MS2 run on (10-10) FeMg2SrH8 surface (P-3m1, trigonal), thickness t = 11.7 Å (remark: doubtful) finished: electron affinity = 1.84 eV
DFT (PBEsol) run on (110) Al2YN3 surface (Cmc2_1, orthorhombic), thickness t = 15.0 Å finished: electron affinity = 1.63 eV
DFT (PBEsol) run on (110) anatase-type zirconium oxide surface, thickness t = 5.6 Å finished: electron affinity = 2.77 eV; vs experiment: ZrO2 (phase not stated): electron affinity = 2.4 eV
PBE0+D3(BJ)-ATM run on (11-20) Zn2SeS surface (P3m1, trigonal), thickness t = 7.8 Å finished: electron affinity = 2.83 eV
HSE06@PBE run on CaHfO2F2 (R3m), (11-20) surface, 5.5 Å film finished: electron affinity = 2.24 eV
DFT-LDA run on (110) niobium monophosphide surface (I4_1md, tetragonal), thickness t = 14.2 Å finished: electron affinity = 4.19 eV
DFT (PBE) run on (11-20) wurtzite aluminium arsenide surface, thickness t = 10.0 Å finished: electron affinity = 3.75 eV; vs experiment: AlAs (zincblende, F-43m): electron affinity = 3.5 eV (298 K)
DFT (PBE) run on (11-20) CuLaGe surface (P6_3/mmc, hexagonal), thickness t = 4.3 Å finished: electron affinity = 3.15 eV